Calculated properties

a-AlN, one H2 molecule by transition-state theory on PBE0-D3(BJ) on r2SCAN+rVV10 geometries (remark: not checked against measurements; a learned potential made the glass; for the intact gas, which may also react with the glass; may be too low, as a cell with no path isn't counted; uncertain by an order of magnitude or more; a real film may be far more permeable) → log10 of the permeability coefficient in mol/(m·s·Pa) at infinite dilution and 25 °C, median over 4 simulation cells -83.7, log10 of the permeability coefficient in mol/(m·s·Pa) at infinite dilution and 200 °C, median over 4 simulation cells -57.8, log10 of the permeability coefficient in mol/(m·s·Pa) at infinite dilution and 400 °C, median over 4 simulation cells -44.8
Al(CH3CH(CH2)CH3)3 adsorbed on Al/Ni-terminated NiAl(110) precovered with 7.3 CO per nm², slab cell with a surface area of 1.64 nm² by optB88-vdW//rev-vdW-DF2 (remark: a rough estimate, and no saddle) → E_pen through the adlayer (relative to the gas phase) -0.16 eV
non-crystalline SiO₂ with free OH at an areal density of 1.4 nm⁻², etch step (*O)3SiF + HF(g) + H2O(g) → (*O)2SiF2 + *OH + H2O(g) (HF breaking the Si-O back bond, with H2O as the proton's relay), cleavage of the 1.66 Å bond of the Si initially coordinated by F at 1.58 Å and O at 1.62, 1.64 and 1.66 Å, cell area 1.45 nm² by r2SCAN+rVV10 (remark: this method missed its lab check on barriers; one patch of a glass that a learned potential made; one site of one small amorphous model; the surface is metastable, as it has a lower form) → E(TS) − E(separated reactants) -0.83 eV, reverse barrier from the adsorbed products 1.67 eV
elementary step CH₃CCH* + * → CH₃CC* + H* on Ru(0001) by harmonic transition-state theory on rev-vdW-DF2 (remark: this method missed its lab check on barriers) → 200 °C forward rate constant, log10(k/s⁻¹) 7.7, 300 °C forward rate constant, log10(k/s⁻¹) 8.7, 400 °C forward rate constant, log10(k/s⁻¹) 9.4, lg(k_rev/s⁻¹) at 300 °C, site-normalised, unit coverages 6.8, log10 of the reactive sticking coefficient at 300 °C 0.0